Simulation summary

GGA-PBE gives MgHg2ZnS4 (Pmm2) (remark: doubtful: it includes the strain energy of another functional's geometry) a heat of formation of -0.6 eV atom⁻¹.

PW91 gives the (10-10) surface of Al2S3 (R-3c) (5.2 Å film) an ionisation energy of 6.7 eV.

GGA-PBEsol predicts that the ordered Mg0.5Zn0.5O (11-20) surface (R-3m) (9.0-Å-thick slab) has an electron affinity (EA) of 3.7 eV.

GGA-PBEsol predicts that Sc3InAlN5 (I4mm) has a calculated smallest direct gap of 0.296 eV.

GGA-PBEsol predicts that AlInMnO4 (Imma) (remark: not the ground state) has a cell parameter a of 5.902 Å, a b lattice parameter of 6.237 Å and a unit-cell parameter c of 8.661 Å.

HSE06@PBE gives 3R-MoS2 (R3m) a calculated bandgap energy of 1.2 eV.

PBE+D4 gives a two-dimensional crystal of ordered Al0.5Ga0.5Cl3 (C2) (2 layers thick) a cleaving energy of 0.2 J/m2.

GGA-PBE predicts that NaP2BiSe6 (P2_1) has a cell parameter a of 7.047 Å, a b lattice parameter of 7.599 Å, a unit-cell parameter c of 10.03 Å, a theoretical density of 4.753 g cm⁻³, a nearest-neighbor distance averaged over all atoms of 2.361 Å and an interaxial angle β in the conventional cell of 92.59 °.

GGA-PBE predicts that the (100) surface of PtNi2 (Immm) (5.3 Å film) has a nearest-neighbor distance averaged over all atoms of 2.499 Å, a slab thickness between the outermost nuclei of 3.774 Å and a minimum distance between any two atoms of 2.490 Å.

PBE+D3(BJ) gives the P(S) defect (site 1 of 3) in ReWS3Se (P3m1) (8.33% P substitution) a cell parameter a of 3.161 Å, a unit-cell parameter c of 12.37 Å, a mean distance between the dopant and its 3 nearest neighbours of 2.401 Å and a lattice volume change on a per-atom basis of 0.894 %.

GGA-PBEsol predicts that the (001) facet of manganosite (MnO) (8.7-Å-thick slab) (remark: not the ground state) has a nearest-neighbor distance averaged over all atoms of 2.170 Å, a slab thickness between the outermost nuclei of 6.732 Å and a minimum distance between any two atoms of 2.170 Å.

r2SCAN+rVV10 gives the neutral V(O) defect in a sheet of H2MnO2 (periodic cell with 35 atoms) (remark: not the ground state) a total spin magnetic moment of the cell of 35 μB and a maximum spin magnetic moment on a single atom of 4.567 μB.

RPBE gives the (001) surface of rock-salt InP (Fm-3m) (16.4 Å film) (remark: doubtful: it includes the strain energy of another functional's geometry) a γ_surf of 0.2 J/m2. Experiment gives InP (F-43m) a surface energy of 0.86 J/m² (single crystal, (110) face, indentation bend fracture).

GGA-PBEsol gives the Al2Co (11-20) surface (P-3m1) (6.9-Å-thick slab) a density of electronic states g(E) within roughly 0.2 eV on either side of the Fermi level of 0.804 states/eV per atom, a spin polarisation near the Fermi level of -37.04 % and a maximum spin magnetic moment on a single atom of 1.182 μB.

GGA-PBE gives alpha-Al2O3 a cell parameter a of 4.811 Å and a unit-cell parameter c of 13.12 Å. Experiment gives Al2O3 (R-3c) a = 4.759 Å (α (corundum)).

HSE gives a two-dimensional crystal of TiZnO2Cl2 a calculated bandgap energy of 3.5 eV.